First-principles data

Compound & System & Theory & Remark & Bader effective charge of hafnium in the ground state [e] \\
\hline
surface-fluorinated monoclinic HfO$_2$(001) bearing 7.6 bridging fluorine atoms per square nanometer & surface Hf atom (bonded to 4 O and 2 F, and to C of the adsorbate; 1.0 Å below the adsorbate-free surface's top heavy atom) beside intact adsorbed Ru(EtCp)2, adsorbed at an areal density of 0.95/nm² & r2SCAN on r2SCAN+rVV10 geometries & one of several forms of this termination; the surface is metastable, as it has a lower form & 2.64 \\